Pt4Zn3Ge4 (space group R-3m) by r²SCAN => net magnetization 0.0 Bohr magnetons per atom
Li$_2$BaGeS$_4$ (space group I$\bar{4}$2m) by PBE0 => E$_{form}$ -1.4 eV atom⁻¹